Computed values

Compound & Symmetry & Method & Heat of formation [eV atom⁻¹] \\
\hline
Fe$_5$Pt$_4$Mn & Pmmm, orthorhombic & MACE-MPA-0 (machine-learned potential) & -0.16 \\
La3Te2S2 & C2/m & DFT-PBEsol & -1.83 \\